{"compound": "an O vacancy near the interface of nitrided SiO2 on 4H-SiC(11-20)", "system": "2.6 Å into the amorphous SiO2 from interface 1, at a site bonded to 2 Si", "method": "r²SCAN", "remark": "one site in one model; one charge is only metastable; its rebonding leaves an atom further out short of a bond; not converged with the cell's size; the same calculation in HSE06 missed its lab check", "transition level above valence band of 4H-SiC (+2/0) [eV]": -0.60}
{"compound": "Si vacancy (V_Si) near the Al2O3/4H-SiC(0001) interface", "system": "Al2O3 on Si-face 4H-SiC(0001), interface 1, 3.3 Å deep in the 4H-SiC, site with 4 C neighbours", "method": "TASK", "remark": "one site in one model; the same calculation in HSE06 missed its lab check", "transition level above valence band of 4H-SiC (-1/-2) [eV]": 1.86, "transition level above valence band of 4H-SiC (-2/-3) [eV]": 2.37, "transition level above valence band of 4H-SiC (-3/-4) [eV]": 2.93}